Simulation summary

HSE06 hybrid DFT predicts that Ca6Te2O13 in P1 has a calculated direct band gap of 4.67 eV and a calculated electronic band gap E_g with SOC included of 4.52 eV.